{"compound": "the reaction SiH2Cl2* → SiHCl2* + H* on Si-terminated C54-TiSi2(111) precovered with 8.8 Br per nm²", "system": "1.36 nm² cell", "method": "rev-vdW-DF2", "remark": "this method missed its lab check on clean surfaces' barriers; the surface itself rearranges; the layer rearranges into a lower form than its reference; the layer has a lower arrangement that the search missed; counts from the reactant's rearranged layer; the top may be too high, as its layer is in a higher form than the reactant's; the search may have missed a lower arrangement of the layer; may include a further rebuilding of the surface; the layer is metastable", "forward activation barrier from the adsorbed reactant [eV]": 1.81}
{"compound": "splitting of Al(C₂H₅)₂* into Al(C₂H₅)* and C₂H₅* on the RuAl(100) surface with aluminum as the outermost layer", "method": "r2SCAN+rVV10//rev-vdW-DF2", "remark": "the same calculation in rev-vdW-DF2 missed its lab check", "forward activation barrier from the adsorbed reactant [eV]": 0.82}
{"compound": "reaction Ru(hfac)2(CO)* → Ru(hfac)2* + CO* on Ru(0001)", "system": "hfac: hexafluoroacetylacetonate", "method": "rev-vdW-DF2", "remark": "this method missed its lab check; a much lower path may exist", "forward activation barrier from the adsorbed reactant [eV]": 1.54}
{"compound": "*CH₃C(CH₂)O → *CH₃C(CH)O + *H over Mo(110)", "method": "RPBE//rev-vdW-DF2", "forward activation barrier from the adsorbed reactant [eV]": 0.47}
{"compound": "the reaction CHCHCCHCHC* → CHCCHCHC* + CH* on Ni(111)", "method": "r2SCAN+rVV10//rev-vdW-DF2", "remark": "the same calculation in rev-vdW-DF2 missed its lab check; the barrier may be too low, as DFT didn't follow the whole path", "forward activation barrier from the adsorbed reactant [eV]": 0.95}
{"compound": "reaction Ti(Cp)* → Ti* + (Cp)* on N/Ti-terminated TiN(100)", "method": "r2SCAN+rVV10//rev-vdW-DF2", "remark": "the same calculation in rev-vdW-DF2 missed its lab check; the saddle has no imaginary mode on a rigid slab", "forward activation barrier from the adsorbed reactant [eV]": 2.02}
{"compound": "surface reaction Al(CH₃CH(CH₃)O)I2(ads) → AlI₂(ads) + CH₃CH(CH₃)O(ads) on Al-terminated γ-TiAl(110)", "method": "optB88-vdW//rev-vdW-DF2", "remark": "the same calculation in rev-vdW-DF2 missed its lab check", "forward activation barrier from the adsorbed reactant [eV]": 0.80, "energy of the activated complex relative to the reactant in the gas phase [eV]": -2.08}
{"compound": "decomposition of adsorbed cyclo[C(CH₂CH₃)(SiI)CHCHCHCH] to surface-bound ethylcyclopentadienyl and SiI on the silicon-terminated (011) face of IrSi (lattice constants b < a < c)", "method": "RPBE//rev-vdW-DF2", "forward activation barrier from the adsorbed reactant [eV]": 0.90}
{"compound": "hydrogen transfer from adsorbed SiH₃OCH(CH₂N(CH₃)₂)(CH₃) to the Cu(111) surface leaving adsorbed SiH₂OCH(CH₂N(CH₃)₂)(CH₃)", "method": "RPBE//rev-vdW-DF2", "remark": "it probably has a faster way to split; DFT didn't follow the whole path; the reactant is unbound in this method, so this means little", "forward activation barrier from the adsorbed reactant [eV]": 0.56}
{"compound": "the reaction Al(EtCp)Cl* → Al(EtCp)* + Cl* on Al/Ir-terminated IrAl(110)", "method": "rev-vdW-DF2", "remark": "this method missed its lab check", "forward activation barrier from the adsorbed reactant [eV]": 1.20}
{"compound": "CH₃CH₂OH(ads) → CH₂CH₂OH(ads) + H(ads) on Ir(111) at a F precoverage of 11.6 nm⁻²", "system": "supercell area of 1.03 nm²", "method": "r2SCAN+rVV10//rev-vdW-DF2", "remark": "the same calculation in rev-vdW-DF2 missed its lab check on clean surfaces' barriers", "forward activation barrier from the adsorbed reactant [eV]": 0.45, "reverse Ea relative to isolated adsorbed products [eV]": 0.63, "ΔEa,app (covered − clean), with gas-phase reference states [eV]": -1.64}
{"compound": "CH₃CH₂CH₂C* → CH₃CH₂CHC* + H* on the Si-terminated CoSi₂(111) surface", "method": "optB88-vdW//rev-vdW-DF2", "remark": "the same calculation in rev-vdW-DF2 missed its lab check", "forward activation barrier from the adsorbed reactant [eV]": 0.81}